crystal  symmetry  functional  remark  result
Te4Sb3AsI4  Cm  SCAN+rVV10  -  heat of formation -0.31 eV atom⁻¹
GaY2Ag  Fm-3m  N12  -  DOS within ~0.2 eV of EF 0.743 states/eV per atom; Fermi velocity averaged over the Fermi surface 2.542 10⁵ m/s
HfNiPb  F4̄3m, cubic  GGA-PBEsol  doubtful: the gap is so narrow that the bands may be inverted  electron effective mass 0.49 m0
Hf₂TaIr  P4/mmm, tetragonal  GGA-PBEsol  without LO-TO splitting  top zone-centre optical mode 174 cm-1